DFT results

hexagonal La$_2$O$_3$ in P-3m1, yttrium on the lanthanum site complexed with zirconium on the lanthanum site (Y$_{La}$–Zr$_{La}$), charge 0, spin 1/2, about Cs symmetry, nucleus: La with 7 O at 2.37 to 2.97 Å, 3.62 Å from the atom with the most spin, mean of 2 alike by HSE06 (remark: this charge is never the stable one; the isotropic part lacks core polarization) => isotropic HFCC for lanthanum-139 -11.4 MHz, axial component T of the ¹³⁹La A-tensor (A∥ = a$_{iso}$ + 2T) 3.59 MHz